(10-1)-oriented monoclinic CaHo₂Te₂Se₂ surface (space group P2/m) | r2SCAN+rVV10 | surface energy 0.58 J m⁻²